Be5 Pd1 (space group F-43m), at the r2SCAN equilibrium geometry / HSE06 / ρ₀λ product (constant mean free path approximation) 25.9 ×10⁻¹⁶ Ω m²